DFT results

- LiSnSb (space group No. 129), (100) surface: r²SCAN E_vac − EF 3.69 eV
- MgFe2As2 (space group No. 13), (10-2) surface: r²SCAN E_vac − EF 4.35 eV